Computed values

Within HSE06 hybrid DFT, the scandium molybdenum oxide Sc2MoO6 in I-42m, no. 121 (remark: doubtful: it includes the strain energy of another functional's geometry) is found to have a heat of formation of -2.92 eV per atom.